DFT results

At the r²SCAN level, the (10-10) surface of UCr6P4 (space group P-6m2) (ending in Cr over 2 Cr and, on the other side, ending in 2 P over Cr) shows a mean surface energy γ of 1.59 J/m2 and a mean surface stress (f_xx + f_yy)/2 (tension positive) of -2.0 N/m.